r2SCAN+rVV10 run on Cd2Ge2As3P (C2) finished: hole effective mass mh* at 15° from the (100) normal = 0.12 m0, hole effective mass along the b axis = 0.40 m0, hole effective mass at 15° from the c axis = 0.41 m0
r2SCAN+U run on HgCoNpO6 (P-31c) finished: hole effective mass in the ab plane = 2.1 m0, effective hole mass along the crystallographic c axis = 1.4 m0
r2SCAN meta-GGA run on NaHfO(AsO4) (C2/c) finished: effective hole mass along the crystallographic c axis = 0.30 m0
r2SCAN meta-GGA run on BaAg2SiSeS3 (Cm) finished: hole effective mass at 13° from the normal to the ab plane = 0.46 m0, hole effective mass along the b axis = 0.49 m0, hole effective mass at 13 degrees from the crystallographic a direction = 0.74 m0